DFT (LDA) gives a neutral H interstitial in intermetallic HfIrCu4 (space group No. 216) (24-atom supercell, elemental reference states) (remark: doubtful: it includes the strain energy of another functional's geometry) a formation energy of -0.52 eV.
SevenNet-l3i5 (machine-learned potential) predicts that lanthanum indate (space group No. 74) has a formation enthalpy of -2.49 eV atom⁻¹.